Simulation summary

Calculations on FePtNi2 in Cmmm with r2SCAN meta-GGA (remark: doubtful: it includes the strain energy of another functional's geometry) yield a ΔEf of -0.14 eV atom⁻¹.
With LAK, we obtain for a two-dimensional crystal of In5GaTe5Se (remark: doubtful: it includes the strain energy of another functional's geometry) a ΔEf of -0.47 eV atom⁻¹.
With PET-OMat-S (machine-learned potential), we obtain for RhNiAl2 in #123 a ΔEf of -0.85 eV atom⁻¹.
Calculations on ThHfPd6 in #194 with DFT (PBEsol) yield a ΔEf of -0.89 eV atom⁻¹.
Calculations on NiSbS in #198 with DFT (PBE) (remark: doubtful: it includes the strain energy of another functional's geometry) yield a ΔEf of -0.26 eV atom⁻¹.
With r2SCAN meta-GGA, we obtain for a two-dimensional crystal of Mo3Se5Te in #8 (number of layers: 1) (remark: doubtful: it includes the strain energy of another functional's geometry) a ΔEf of -0.65 eV atom⁻¹.
Calculations on ScInGa2B4N8 in #5 with r2SCAN meta-GGA (remark: doubtful: it includes the strain energy of another functional's geometry) yield a ΔEf of -0.78 eV atom⁻¹.
Calculations on CdHg5S5Se in P3m1 with DFT (PBE) yield a ΔEf of -0.26 eV atom⁻¹.
With r2SCAN meta-GGA, we obtain for Fe2Co5 in #12 (remark: doubtful: it includes the strain energy of another functional's geometry) a ΔEf of -0.02 eV atom⁻¹.
Calculations on InSbSTe2 in #160 with MACE-MPA-0+D3(BJ) (machine-learned potential) yield a ΔEf of -0.29 eV atom⁻¹.
With PBE+D3(BJ), we obtain for NbMo3S3Se5 in #6 a ΔEf of -0.83 eV atom⁻¹.
Calculations on Ru2Ni2Cu in C2/m with DFT (PBEsol) yield a ΔEf of 0.14 eV atom⁻¹.
Calculations on Cd4S2TeSe in #6 with PET-OMAD-S (machine-learned potential) yield a ΔEf of -0.54 eV atom⁻¹.
In experiments on LaB6 (Pm-3m), the formation enthalpy is -400 kJ/mol (cubic hexaboride). Calculations on LaB6 in #221 with DFT (PBE) (remark: doubtful: it includes the strain energy of another functional's geometry) yield a ΔEf of -0.53 eV atom⁻¹.
In the lab, Pt0.5Ni0.5 (alloy, Fm-3m) shows a formation enthalpy of -9.264 kJ/mol (298 K, solid solution, from solid Pt and Ni). Calculations on CuAu-type PtNi with DFT (PBE) (remark: doubtful: it includes the strain energy of another functional's geometry) yield a ΔEf of -0.05 eV atom⁻¹.
Experimentally, SiC (P63mc) has a formation enthalpy of -66.6 kJ/mol (4H). With MS2, we obtain for 4H-SiC in P63mc (remark: doubtful: it includes the strain energy of another functional's geometry) a ΔEf of -0.28 eV atom⁻¹.
With DFT-LDA, we obtain for Mg5Al2 in C2/m (remark: doubtful: it includes the strain energy of another functional's geometry) a ΔEf of 0.05 eV atom⁻¹.
Calculations on CdHgZr2P3Cl3 in #8 with PBE+D3(BJ) yield a ΔEf of -0.72 eV atom⁻¹.
Calculations on TiVMo2S8 in #2 with rVV10 yield a ΔEf of -0.94 eV atom⁻¹.
As measured, PbS (Fm-3m) has a formation enthalpy of -100 kJ/mol (298 K). Calculations on galena (PbS) in Fm-3m with PW91 (remark: doubtful: it includes the strain energy of another functional's geometry) yield a ΔEf of -0.57 eV atom⁻¹.
Calculations on TaVMo8Ge3Si3 in C2 with r2SCAN meta-GGA yield a ΔEf of -0.30 eV atom⁻¹.
Calculations on TlPb in R-3m with SevenNet-0 (machine-learned potential) yield a ΔEf of -0.01 eV atom⁻¹.
With DFT-LDA, we obtain for Zr2NbCN2 in Imm2 (remark: doubtful: it includes the strain energy of another functional's geometry) a ΔEf of -1.58 eV atom⁻¹.
Calculations on PbSiGeC in #24 with vdW-DF-cx (remark: doubtful: it includes the strain energy of another functional's geometry) yield a ΔEf of 0.61 eV atom⁻¹.
With DFT-LDA, we obtain for HfZrTi2Se8 in #10 (remark: doubtful: it includes the strain energy of another functional's geometry) a ΔEf of -1.28 eV atom⁻¹.
Calculations on a two-dimensional crystal of FeVS2Te2 in #8 (number of layers: 1) with PBE+D3(BJ) yield a ΔEf of -0.33 eV atom⁻¹.
With DFT (PBE), we obtain for Ga2S2Se in #44 a ΔEf of -0.63 eV atom⁻¹.
With DFT (PBE), we obtain for Ag4BrCl3 in #221 a ΔEf of -0.43 eV atom⁻¹.
Calculations on K4Sn3Si9P12 in #6 with PET-OMAD-S (machine-learned potential) yield a ΔEf of -0.23 eV atom⁻¹.
Calculations on TaNb3O8 in #65 with DFT (PBEsol) yield a ΔEf of -2.63 eV atom⁻¹.
Calculations on Zr12MnNiTe4 in P-62m with DFT (PBEsol) (remark: doubtful: it includes the strain energy of another functional's geometry) yield a ΔEf of -0.60 eV atom⁻¹.
As measured, HfSi (Pnma) has a formation enthalpy of -142 kJ/mol (298 K). Calculations on HfSi in #194 with DFT (PBEsol) (remark: doubtful: it includes the strain energy of another functional's geometry) yield a ΔEf of -0.46 eV atom⁻¹.